Calculated properties

* amorphous Sn<sub>0.76</sub>Zn<sub>0.14</sub>In<sub>0.1</sub>O<sub>x</sub>: r2SCAN+rVV10 (remark: a learned potential made the glass; this method failed its lab check; its conductivities tend to be low) Allen-Feldman thermal conductivity at 300 K 0.838 W/(m K), thermal diffusivity at 300 K 0.331 mm²/s
* amorphous Zn55In16Sn15Si14 oxide: r2SCAN+rVV10 (remark: a learned potential made the glass; this method failed its lab check; its conductivities tend to be low) Allen-Feldman thermal conductivity at 300 K 0.713 W/(m K), thermal diffusivity at 300 K 0.281 mm²/s
* amorphous As<sub>0.14</sub>Se<sub>0.86</sub>: r2SCAN+rVV10 (remark: a learned potential made the glass; this method failed its lab check; its conductivities tend to be low) Allen-Feldman thermal conductivity at 300 K 0.134 W/(m K), thermal diffusivity at 300 K 0.105 mm²/s
* amorphous Ga<sub>0.08</sub>Te<sub>0.8</sub>S<sub>0.12</sub>: r2SCAN+rVV10 (remark: a learned potential made the glass; the alloy has partly unmixed; this method failed its lab check; its conductivities tend to be low) Allen-Feldman thermal conductivity at 300 K 0.138 W/(m K), thermal diffusivity at 300 K 0.118 mm²/s
* amorphous Si-H (21 at.% H, balance Si, mass density 2.302 g cm⁻³): r2SCAN+rVV10 (remark: a learned potential made the glass; this method failed its lab check; its conductivities tend to be low) Allen-Feldman thermal conductivity at 300 K 0.640 W/(m K), thermal diffusivity at 300 K 0.355 mm²/s
* amorphous Ge<sub>0.17</sub>Sb<sub>0.18</sub>Te<sub>0.65</sub>: r2SCAN+rVV10 (remark: a learned potential made the glass; this method failed its lab check; its conductivities tend to be low) Allen-Feldman thermal conductivity at 300 K 0.155 W/(m K), thermal diffusivity at 300 K 0.132 mm²/s
* amorphous hafnium scandium aluminum oxynitride (Sc/(Hf+Sc+Al) = 0.28, Al/(Hf+Sc+Al) = 0.08, N/(N+O) = 0.22): r2SCAN+rVV10 (remark: a learned potential made the glass; this method failed its lab check; its conductivities tend to be low) Allen-Feldman thermal conductivity at 300 K 0.820 W/(m K), thermal diffusivity at 300 K 0.331 mm²/s
* amorphous Zn<sub>0.59</sub>In<sub>0.41</sub>O<sub>1.2</sub>: r2SCAN+rVV10 (remark: a learned potential made the glass; this method failed its lab check; its conductivities tend to be low) Allen-Feldman thermal conductivity at 300 K 0.770 W/(m K), thermal diffusivity at 300 K 0.296 mm²/s
* amorphous Hf<sub>0.73</sub>Y<sub>0.27</sub>O<sub>1.865</sub>: r2SCAN+rVV10 (remark: a learned potential made the glass; this method failed its lab check; its conductivities tend to be low) Allen-Feldman thermal conductivity at 300 K 0.840 W/(m K), thermal diffusivity at 300 K 0.341 mm²/s
* amorphous Nb58Si35Ti7 oxide: r2SCAN+rVV10 (remark: a learned potential made the glass; this method failed its lab check; its conductivities tend to be low) Allen-Feldman thermal conductivity at 300 K 0.718 W/(m K), thermal diffusivity at 300 K 0.380 mm²/s
* amorphous Si<sub>0.75</sub>P<sub>0.25</sub>O<sub>2.125</sub>: r2SCAN+rVV10 (remark: a learned potential made the glass; this method failed its lab check; its conductivities tend to be low) Allen-Feldman thermal conductivity at 300 K 0.803 W/(m K), thermal diffusivity at 300 K 0.486 mm²/s
* amorphous Hf<sub>0.41</sub>Zr<sub>0.39</sub>Al<sub>0.2</sub>O<sub>1.9</sub>: r2SCAN+rVV10 (remark: a learned potential made the glass; this method failed its lab check; its conductivities tend to be low) Allen-Feldman thermal conductivity at 300 K 0.914 W/(m K), thermal diffusivity at 300 K 0.360 mm²/s
* amorphous Sb23As17P9Se51: r2SCAN+rVV10 (remark: a learned potential made the glass; this method failed its lab check; its conductivities tend to be low) Allen-Feldman thermal conductivity at 300 K 0.160 W/(m K), thermal diffusivity at 300 K 0.117 mm²/s
* amorphous Si<sub>0.71</sub>Ba<sub>0.29</sub>O<sub>1.71</sub>: r2SCAN+rVV10 (remark: a learned potential made the glass; this method failed its lab check; its conductivities tend to be low) Allen-Feldman thermal conductivity at 300 K 0.598 W/(m K), thermal diffusivity at 300 K 0.341 mm²/s
* amorphous Si87Mg13 oxynitride with 80% N: r2SCAN+rVV10 (remark: a learned potential made the glass; this method failed its lab check; its conductivities tend to be low) Allen-Feldman thermal conductivity at 300 K 1.31 W/(m K), thermal diffusivity at 300 K 0.631 mm²/s
* amorphous Ge<sub>0.3</sub>Sb<sub>0.08</sub>Te<sub>0.27</sub>Se<sub>0.35</sub>: r2SCAN+rVV10 (remark: a learned potential made the glass; this method failed its lab check; its conductivities tend to be low) Allen-Feldman thermal conductivity at 300 K 0.138 W/(m K), thermal diffusivity at 300 K 0.109 mm²/s